DFT results

* Al(N(CH₃)₂)Cl* → AlCl* + N(CH₃)₂* on the Al/Ir-terminated IrAl(110) surface: rev-vdW-DF2 (remark: this method missed its lab check) intrinsic activation energy of the surface step, from the adsorbed reactant 0.83 eV
* amorphous Al₂O₃ with 7.2 OH/nm², MoOCl4 adsorbed on a full inhibitor layer of butylphosphonic acid (bound by BuPO3H2 + OH* → PC4H10O3* + H2O; 5.4 per nm²), surface cell area 1.11 nm²: transition-state theory on optB88-vdW//r²SCAN+rVV10 (remark: not checked against measurements; one patch of a glass that a learned potential made; the reference layer relaxed to a lower form; the slab has a lower form; with estimated vibrations) log10 of the rate coefficient for molecular desorption in s⁻¹ at 250 °C 11.4, log10 of the rate coefficient for molecular desorption in s⁻¹ at 400 °C 12.6